DFT results

thallium yttrium telluride (TlYTe2) [R-3m] was studied in GGA-PBEsol (remark: doubtful: the gap is so narrow that the bands may be inverted), where its average electron effective mass equals 0.54 m_e.